DFT results

Compound; Case; Functional; Remark; Result
C(ads) on the Mo (100) facet; lowest-energy site at a coverage of 1.3 C/nm²; rev-vdW-DF2; -; "vibrational frequency of C in the fixed host (lowest of three modes) 476 cm⁻¹; vibrational frequency of C in the fixed host (middle of three modes) 477 cm⁻¹; vibrational frequency of C in the fixed host (highest of three modes) 546 cm⁻¹"
saddle point for C migration into the Ru(10-11) surface; carbon coverage 1.5 nm⁻², connecting the most favorable sites at most 2.15 Å and 2.15–4.3 Å beneath the surface; rev-vdW-DF2; -; "vibrational frequency of C in the fixed host (lower of two modes across the path) 672 cm⁻¹; vibrational frequency of C in the fixed host (higher of two modes across the path) 883 cm⁻¹"
excess carbon atom in a-TaC; one supercell, lowest-energy site, Ta at 2.04, 2.11, 2.23, 2.25 and 2.28 Å; r2SCAN; a learned potential made the glass; "vibrational frequency of C in the fixed host (lowest of three modes) 426 cm⁻¹; vibrational frequency of C in the fixed host (middle of three modes) 557 cm⁻¹; vibrational frequency of C in the fixed host (highest of three modes) 825 cm⁻¹"